{"formula": "C40 NbSi2", "sg": "P6222", "case": "r²SCAN geometry", "xc": "HSE06", "average Fermi velocity [×10⁵ m/s]": 5.70}